Calculations on gaseous SbOCl2 (name: dichlorooxoantimony) with ωB97X-D3(BJ) yield an E_ZPE of 0.112 eV.